Calculated properties

compound & symmetry & method & density [g/cm^3] & mean nearest-neighbour (NN) spacing [Å] & unit-cell parameter a [Å] & unit cell dimension c [Å] & mean distance between the lutetium site and the 14 closest atoms [Å] \\
\hline
MgLuAg₂ & P4/mmm & DFT (r2SCAN) & 8.510 & 2.944 & 3.434 & 6.866 & 3.207 \\